* α-cristobalite SiO$_{2}$(101) with a single-silanol surface concentration of 4.9 × 10¹⁴ cm⁻², reaction O-SiHCl2* + OH → O-SiCl2(OH)* + H (ligand's substitution by a radical; following O-H* + SiHCl3 → O-SiHCl2* + HCl; the grafted Si is bonded to one O of the surface), in-plane supercell area of 1.63 nm²: r2SCAN+rVV10 length of the newly formed Si–O bond in the product 1.62 angstrom
* hydroxylated β-Ga$_{2}$O$_{3}$(010) with 5.8 terminal OH nm⁻² plus 5.8 bridging OH nm⁻², reaction O-H* + SiH3(NiPr2) → O-SiH3* + HNiPr2 (first ligand exchange), in-plane supercell area of 1.37 nm²: r2SCAN+rVV10 (remark: other bonds change too) length of the newly formed Si–O bond in the product 1.63 angstrom
* H-covered Si(110) with one adatom bound to each topmost Si, etch step (*Si)(*SiH)2Si(OH) + H2O(g) + NH3(g) → (*SiH)2Si(OH)2 + *SiH + NH3(g) (H2O breaking the Si-Si back bond, with NH3 as the proton's relay), simulation cell of 1.25 nm²: r2SCAN+rVV10 length of the newly formed Si–O bond in the product 1.66 angstrom, length of the newly formed Si–H bond in the product 1.49 angstrom